With r²SCAN, we obtain for an O atom (bonded to 1 In, 2 Ga and 1 Zn; 3.81 Å from the defect) at an O vacancy holding one H (charge +1; as H on metal; the missing O was bonded to 2 Ga and 2 Zn; nearest metals Zn at 1.6 Å, Zn at 2.2 Å, Ga at 2.3 Å, Ga at 2.6 Å and Ga at 3.5 Å) in a-InGaZnO4 cooled at a rate of 3 × 10¹² K/s (remark: such values missed their lab check; a learned potential made the glass) a quadrupole coupling C_Q of ¹⁷O of -3.17 MHz and a field-gradient asymmetry η of 0.73.